First-principles data

Task: estimate the r²SCAN+rVV10 result for TlYMnSe3 (Cmcm).
Answer: cell volume per atom 26.9 Å3/atom

Q: What does DFT-r2SCAN give for TaNb5Rh2 (P-4m2)?
A: The cell volume per atom is 17.0 Å3/atom.

Q: What does r²SCAN+rVV10 give for Rb4TlI5 (Immm)?
A: The cell volume per atom is 47.3 Å3/atom.

Task: estimate the r²SCAN+rVV10 result for C11H18Cl3N2NbO2 (P-1).
Answer: cell volume per atom 10.4 Å3/atom